Computed values

## RbTlO2 (space group R-3m), on the lattice of RbLaO2
LAK results
conduction-band effective mass: 0.27 m_0

## Ag2SrSe2 (space group P-3m1)
HISS+SOC results
conduction-band effective mass: 0.16 m_0

## Bi2RbNaSe4 (space group C2)
r2SCAN+D3(BJ)-ATM results
conduction-band effective mass: 0.40 m_0

## MnHfF6 (space group R-3)
DFT-r2SCAN results
remark: doubtful
conduction-band effective mass: 1.81 m_0

## CdLiCsO2 (space group P3m1)
vdW-DF-cx results
conduction-band effective mass: 0.29 m_0

## K3Cs5S2Se2 (space group Cm)
DFT-r2SCAN results
conduction-band effective mass: 0.36 m_0

## Rb2I2BrCl (space group P-1), 2 + 2 superlattice
r2SCAN+D3(BJ) results
conduction-band effective mass: 0.94 m_0

## LiAuMoO4 (space group I-4)
DFT (LDA) results
remark: doubtful: it relaxed to a cell whose proportions differ from the given one's by over 8%
conduction-band effective mass: 0.76 m_0

## CaOBr (space group C2/m)
mBEEF results
remark: doubtful
conduction-band effective mass: 1.37 m_0

## Bi2AlScO6 (space group Cm)
DFT (LDA) results
conduction-band effective mass: 0.95 m_0

## In2AlP2As (space group P3m1)
DFT-PBEsol results
conduction-band effective mass: 0.07 m_0

## H6S2IBr (space group R3m)
rev-vdW-DF2 results
remark: doubtful
conduction-band effective mass: 0.61 m_0

## Sb2S2Se (space group R-3m)
rev-vdW-DF2 results
conduction-band effective mass: 0.16 m_0

## Fr2AsCl5 (space group I4mm)
TASK results
remark: doubtful
conduction-band effective mass: 3.20 m_0

## NiC2N2Se2 (space group C2/m)
AM05+U+SOC results
remark: doubtful
conduction-band effective mass: 1.33 m_0

## Lu3LaS4F4 (space group Imm2)
r2SCAN+D4 results
conduction-band effective mass: 0.43 m_0

## Cr3Rb3TeS5 (space group Cm)
DFT-PBEsol results
remark: doubtful
conduction-band effective mass: 0.49 m_0

## BiCa2I (space group R-3m)
DFT-PBEsol results
conduction-band effective mass: 0.37 m_0

## MgSr2S3 (space group P-3m1)
DFT (LDA) results
conduction-band effective mass: 0.40 m_0

## ZnTiO3 (space group Cmc21)
DFT-r2SCAN results
remark: doubtful
conduction-band effective mass: 2.23 m_0

## In3CuP2Te2 (space group P-4m2)
DFT-r2SCAN results
remark: doubtful: the gap is so narrow that the bands may be inverted
conduction-band effective mass: 0.04 m_0

## BaAsH (space group R3m)
DFT (LDA) results
conduction-band effective mass: 0.37 m_0

## Cs2SrSn2Se4 (space group C2/m)
DFT-PBEsol results
conduction-band effective mass: 0.32 m_0

## HgZnMgCl6 (space group Cm)
HSE06+D3(BJ) results
conduction-band effective mass: 0.54 m_0

## SnZnAg2Te4 (space group I-4)
DFT-r2SCAN results
conduction-band effective mass: 0.06 m_0

## AuCa2N (space group R3m)
DFT-r2SCAN results
conduction-band effective mass: 0.18 m_0

## AlGa4In2N7 (space group Imm2)
BEEF-vdW results
conduction-band effective mass: 0.14 m_0

## Mg6BeSe3Te4 (space group R3m)
mBJ results
conduction-band effective mass: 0.26 m_0

## TiZnN2 (space group P3m1)
HLE17 results
conduction-band effective mass: 2.31 m_0

## HgCd3S3Te (space group P3m1)
HISS results
conduction-band effective mass: 0.14 m_0

## ordered Cd0.25Mg0.75O (space group Cmmm)
BEEF-vdW results
conduction-band effective mass: 0.28 m_0

## CaRbCsF4 (space group I4mm)
DFT-PBEsol results
conduction-band effective mass: 0.48 m_0